First-principles data

formula & space group & system & functional & remark & result \\
\hline
Ga₂Al₃P₅ & R3m & (112̄0) surface, 7.7-Å-thick slab & TPSS & - & electron affinity χ 4.23 eV \\
NbRu₄CuAl₄ & Amm2 & (010) surface, 8.4-Å-thick slab & r2SCAN & - & E_vac − EF 4.79 eV \\
NiWO4 & P2/c & Gd substituting for W, 1 in 4 & r2SCAN & not the ground state & maximum atom-resolved spin moment 6.716 Bohr magnetons \\
Eu₂IrPt₃ & R3̄m & - & MACE-MPA-0 (machine-learned potential) & - & E_f -0.84 eV/atom \\
K₈Sc₄In₄PO₁₅ & Cm & - & LDA & - & theoretical largest gap near EF 1.676 eV; theoretical highest occupied to lowest unoccupied eigenvalue gap 0.108 eV \\
Y₂Pt₄CuGe₃ & P4̄m2 & neutral vacant Pt site (site 2 of 3), 30-atom simulation cell & r²SCAN+SOC & - & density of states N(E) averaged over approximately EF ± 0.4 eV 0.493 states/eV per atom \\
MgCdZn₄Te₆ & P3m1 & neutral vacant Te site (site 1 of 6), 48-atom simulation cell & HSE06 & - & theoretical largest gap near EF 1.495 eV; theoretical highest occupied to lowest unoccupied eigenvalue gap 1.495 eV \\
CuSbF₆ & P3̄1c & Ag dopant on a Cu site, site fraction 1/6 & r²SCAN+D4 & - & density of states N(E) averaged over approximately EF ± 0.4 eV 0.480 states/eV per atom \\